{"compound": "triclinic ordered GeSe0.75S0.25", "space_group": "P-1", "system": "Sb-on-S substitution, ordered alloy", "method": "DD-RSH-CAM", "Sb–Ge nearest-neighbour bond length for charge 0 [angstrom]": 2.71, "off-center distance of the Sb dopant, charge state 0 [angstrom]": 0.23, "Sb–Ge nearest-neighbour bond length for charge -1 [angstrom]": 2.70, "off-center distance of the Sb dopant, charge state -1 [angstrom]": 0.23}
{"compound": "bare Mo(110)", "system": "band of the antisymmetric Si-C stretch of CH3 bonded to Mo and Si (one mode per cell) at the reacting site after the step SiMe3(NMe2) → SiMe3* + NMe2*, 1.1 nm² cell", "method": "DFT (PBEsol)", "remark": "such values missed their lab check in r2SCAN+rVV10; the product may have lower forms", "ν̃_harm [cm⁻¹]": 630}
{"compound": "InN (P63mc) with C on 1.39% of the In sites (4.5×10²⁰ cm⁻³)", "system": "periodic array of neutral dopants, at the undoped r2SCAN lattice, site symmetry m", "method": "r2SCAN meta-GGA", "remark": "not checked against measurements", "SOC-induced change in EF − E_CBM (undoped host, rigid-band approximation, same electron concentration) [eV]": -0.003}
{"compound": "regular Si-Si bond site in the near-interface region of SiO2 on (001)-oriented Si0.5Ge0.5 pseudomorphically strained to Si", "system": "1.5 Å into the Si0.5Ge0.5 from interface 1, at a site bonded to 1 Ge + 1 O + 2 Si", "method": "HSE06 hybrid DFT", "remark": "one site in one model; one charge is only metastable; this method missed its lab check", "Et − Ev (+2/0), Si0.5Ge0.5 [eV]": -1.08, "conduction band minimum of Si0.5Ge0.5 minus the (+2/0) charge transition level [eV]": 1.82, "ε(+2/0) − E_VBM, a-SiO2 [eV]": 2.91, "thermodynamic transition level (+2/0), energy below the conduction band minimum of amorphous SiO2 [eV]": 4.56, "Et − Ev (0/-1), Si0.5Ge0.5 [eV]": 0.86, "conduction band minimum of Si0.5Ge0.5 minus the (0/-1) charge transition level [eV]": -0.13}
{"compound": "amorphous In-Ga-Zn oxide (In:Ga:Zn = 3:2:1)", "system": "In atom (with a share of the trapped electrons; neighbours O at 2.19, 2.20, 2.25, 2.33 and 2.50 Å; nearest metal In at 2.95 Å; 2.49 Å from the defect) at an O vacancy holding one H (charge -1; as H on metal; the missing O was bonded to 1 In, 1 Ga and 1 Zn; nearest metals In at 1.9 Å, Ga at 2.0 Å, Zn at 2.4 Å, In at 2.5 Å and Ga at 3.0 Å)", "method": "HSE06 ΔSCF on r2SCAN geometries", "remark": "not checked against measurements; a learned potential made the glass; it may ionize in a larger cell; metals trap two of the electrons, and in HSE06 such forms are almost never as stable as charge +1; includes a lasting rearrangement of the glass; without the cell's charged background, about 0.2 eV higher per unit of positive charge", "In 3d BE shift vs. mean In BE of the defect-free film [eV]": -0.25}
{"compound": "gaseous YH(tBu)2", "system": "name: bis(tert-butyl)hydridoyttrium", "method": "binary-encounter-Bethe (BEB) theory on Hartree-Fock orbitals with an ωB97M-V threshold", "remark": "not checked against measurements", "total ionization cross section at an incident electron energy of 50 eV [Å²]": 25.8, "total ionization cross section at an incident electron energy of 70 eV [Å²]": 27.0, "total ionization cross section at an incident electron energy of 100 eV [Å²]": 26.1, "total ionization cross section at an incident electron energy of 200 eV [Å²]": 20.4, "total ionization cross section at an incident electron energy of 500 eV [Å²]": 11.8, "total ionization cross section at an incident electron energy of 1000 eV [Å²]": 7.13}
{"compound": "alpha-gallium nitride", "system": "complex formed by an O-on-N substitution and a Mn-on-Ga substitution, lowest-energy configuration for each charge state", "method": "r2SCAN meta-GGA", "remark": "the pair may not be bound; not checked against measurements", "minimum principal component of the elastic dipole tensor, charge state +2, Fermi level at the valence band maximum (positive for expansion) [eV]": -4.5, "intermediate principal value of the elastic dipole tensor (positive = expansive) for charge state +2, Fermi level at the VBM [eV]": 2.8, "largest elastic dipole eigenvalue at charge +2, Fermi energy at the valence-band maximum (positive if the lattice expands) [eV]": 8.6}
{"compound": "wurtzite aluminum nitride", "space_group": "P6_3mc", "system": "Au-on-Al substitution, charge 0, spin 1, about C1 symmetry, nucleus: N with 3 Al at 1.87 to 1.88 Å and 1 Au at 2.17 Å, 2.17 Å from the atom with the most spin", "method": "HSE06 hybrid DFT", "site-projected net spin of p character (PAW sphere) [electrons]": 0.251}
{"compound": "Si nitride Si-N bond cleavage by OH⁻ (SiF3-NHSiH3 cluster, aqueous phase)", "system": "with 2 extra explicit water molecules and 1 M etchant, via an associative route other than the lowest route identified", "method": "DLPNO-CCSD(T)/CBS//B3LYP-D4 plus ωB97M-V/SMD solvation", "remark": "this method missed its lab check; ωB97M-V's Si-N barriers are far below those from measured etch rates", "largest free energy barrier at 25 °C measured from the reactants or any preceding minimum [kJ/mol]": 69.9}
{"compound": "beta-silicon nitride", "system": "complex formed by a Hf-on-Si substitution and a B-on-Si substitution, q = 0, S = 1/2, approximate Cs symmetry", "method": "HSE06 hybrid DFT", "total boron spin population [electrons]": -0.01, "total hafnium spin population [electrons]": -0.01, "total nitrogen spin population [electrons]": 1.01, "total silicon spin population [electrons]": 0.01}
{"compound": "one F atom on free-standing monolayer 1H-WSe2 with one Se vacancy in the upper face", "method": "r2SCAN+rVV10", "remark": "r2SCAN+rVV10 missed the one such barrier measured; bonds of the sheet break open", "saddle-point energy for passage through the sheet relative to the isolated atom [eV]": 0.82, "saddle-point energy for passage through the sheet, referenced to ½ F2 [eV]": 1.66, "ΔETS (permeation, pristine-sheet adatom reference) [eV]": 2.34}
{"compound": "monoanion [Au(CH2N5)(OH)]⁻ in water solution", "system": "linear, singlet, ligand bound by 1 ring N; ligand, in any protonation state: 5-aminotetrazolate", "method": "ωB97M-V/SMD//B3LYP-D4 with no outer waters", "Wiberg bond index between Au and the ring N of the ligand": 0.41, "Au–OH Wiberg bond index": 0.41}
{"compound": "Zr(C2H4)Br3* → ZrBr3* + C2H4* step on Al-terminated D0₂₃ ZrAl3(110)", "method": "harmonic transition-state theory on r2SCAN+rVV10//rev-vdW-DF2", "remark": "the same calculation in rev-vdW-DF2 missed its lab check on barriers", "log10 of the rate constant of the forward reaction in s⁻¹ at 200 °C": 2.3, "log10 of the rate constant of the forward reaction in s⁻¹ at 300 °C": 4.3, "log10 of the rate constant of the forward reaction in s⁻¹ at 400 °C": 5.6, "log10 of the backward rate constant in site⁻¹ s⁻¹ at 300 °C and unit coverages": 9.4}
{"compound": "(Li, Ga) co-doped layered hexagonal ZnO with 25% Li and 25% Ga on the cation sites, layers held flat", "system": "σ = 0, single SQS configuration, Zn24Li12Ga12O48", "method": "DFT-LDA", "remark": "not checked against measurements", "a lattice parameter [angstrom]": 3.361, "unit-cell parameter c [angstrom]": 4.280}
{"compound": "silicon-I", "system": "complex formed by Ni in an interstitial position and substitutional Se, charge +1, spin 1/2, about Cs symmetry, nucleus: Si with 1 Ni at 2.31 Å, 3 Si at 2.34 to 2.36 Å and 1 Se at 2.68 Å, 4.21 Å from the atom with the most spin, mean of 2 alike", "method": "HSE06 hybrid DFT", "remark": "probably depends on the cell's size; the isotropic part lacks core polarization", "isotropic ²⁹Si hyperfine parameter A_iso [MHz]": -16.4, "²⁹Si anisotropic hyperfine parameter b (with A∥ = a + 2b) [MHz]": -10.5}
{"compound": "M-phase (P21/c) Hf0.5Zr0.5O2 (111) film with 6 layers of metal ions and vacuum on both sides", "system": "Hf and Zr alternating by plane, bare surfaces, substitutional La on Hf (2) and O vacancies (1) per 49 Å² cell, dopants in the middle of the film", "method": "r2SCAN+rVV10", "remark": "not checked against measurements; the k-mesh can miss a band edge", "ionization energy of the surface with the higher vacuum level [eV]": 7.16, "ionization energy (IE) on the side with the lower vacuum energy [eV]": 6.62, "electron affinity (EA) at the higher-vacuum-level face [eV]": 3.46, "electron affinity (EA) on the lower-vacuum-level side [eV]": 2.92, "calculated band gap (counting any surface states) [eV]": 3.70}
{"compound": "epitaxial Al0.25Ga0.75N constrained to the in-plane lattice of its GaN(0001) substrate", "system": "N atom (bonded to 4 Ga at 1.93 to 1.97 Å; 3.2 Å from the defect's centre; 6.2 Å into the GaN from the interface at the N face (000-1) of GaN) at an N vacancy (charge +1; 6.2 Å into the GaN from the interface at the N face (000-1) of GaN) in a stack", "method": "PBEsol ΔSCF on HSE06 geometries", "remark": "atoms' shifts narrowly missed their lab check; one small model of the interface; the alloy is an ordered stand-in", "N 1s XPS chemical shift relative to the average binding energy inside defect-free GaN [eV]": 0.36, "initial-state term of the N 1s XPS chemical shift, measured from the mean peak position within the GaN layer of the defect-free model [eV]": 0.45, "screening contribution to the N 1s core-level shift, referenced to the average inside the GaN without the defect [eV]": -0.09}
{"compound": "gas-phase dissociation CoFCl(tmeda)⁻ (in loosely held pieces) → CoF(tmeda) + Cl⁻", "system": "tmeda: tetramethylethylenediamine", "method": "ωB97M-V//ωB97X-D3(BJ)", "remark": "not checked against measurements", "ΔE_diss(0 K) [eV]": 1.28}
{"compound": "gas-phase dissociative ionization e⁻ + Co(CO)2(NO)(py) → Co(CO)2(py) + NO⁺ + 2 e⁻", "system": "py: pyridine", "method": "ωB97M-V//ωB97X-D3(BJ)", "remark": "not checked against measurements; far from the other functionals; spin-contaminated", "thermochemical threshold Eth(0 K) [eV]": 11.12}
{"compound": "H interstitial defect in amorphous InGaZnO4, cooling rate = 270 K/ps", "system": "S5 (168-atom structural model)", "method": "HSE06 + transition-state theory with r2SCAN prefactors", "remark": "a learned potential made the glass; the activation energy is too high, to judge by measurements", "diffusion activation energy of the defect (charge state +1, 100–400 °C) [eV]": 0.87, "common logarithm of the pre-exponential diffusion constant D₀ in cm² s⁻¹, charge state +1, 100 to 400 °C": -2.2}
{"compound": "gaseous SiF2(NEt2)", "system": "name: (diethylamido)difluorosilicon", "method": "G0W0@ωB97X-D3(BJ)//ωB97X-D3(BJ)", "remark": "not checked against measurements", "IE of occupied level 7, numbered from the top with degenerate levels merged [eV]": 13.5, "IE of occupied level 8, numbered from the top with degenerate levels merged [eV]": 13.9, "IE of occupied level 9, numbered from the top with degenerate levels merged [eV]": 14.8, "IE of occupied level 10, numbered from the top with degenerate levels merged [eV]": 14.9, "IE of occupied level 11, numbered from the top with degenerate levels merged [eV]": 14.9, "IE of occupied level 12, numbered from the top with degenerate levels merged [eV]": 15.3}
{"compound": "Ti-doped 2H-MoTe2 (P63/mmc) with 4.17% of Mo sites substituted (5.4×10²⁰ cm⁻³)", "system": "bulk layered host, neutral dopants in periodic supercell geometry, lattice held at undoped r2SCAN+rVV10 values, site sym. mm2, w/o SOC", "method": "TASK on r2SCAN+rVV10 geometries", "remark": "not checked against measurements; another form is close in energy, and other methods may prefer it", "magnetic moment per dopant atom [μ_B]": 2, "spin magnetic moment at the Ti site [μ_B]": 0.22, "moment carried by the atoms neighbouring titanium [μ_B]": -0.18}
{"compound": "K on Ru's site in amorphous Ru72B28", "system": "mean over sites", "method": "r2SCAN meta-GGA", "remark": "not checked against measurements; a learned potential made the glass", "formation energy of the substitutional atom, bulk K and Ru references [eV]": 4.65}
{"compound": "cubic ordered Ga0.25Al0.75P", "space_group": "P-43m", "system": "H-on-P substitution, ordered alloy", "method": "r2SCAN meta-GGA", "number of unpaired electrons in the +2 charge state": 0.0, "number of unpaired electrons in the 0 charge state": 0.0, "number of unpaired electrons in the -1 charge state": 1, "number of unpaired electrons in the -2 charge state": 0.0, "on-site magnetic moment of H in the -1 charge state, integrated over the PAW sphere [μ_B]": 0.00}